| formula | space group | case | theory | remark | valence band maximum below the vacuum level [eV] |
|---|---|---|---|---|---|
| WSSe | R3m | 2D sheet, 3-layer-thick film | HSE06 hybrid DFT | doubtful | 4.0 |